Simulation summary

CH<sub>3</sub>I surface species on a NbSi<sub>2</sub>(10-12) slab with silicon termination
functional: rev-vdW-DF2
nearest-neighbour I_ads–Nb_surf distance: 2.95 Å
d(C–H) in the adsorbate: 1.09 Å
d(C–I) in the adsorbate: 2.19 Å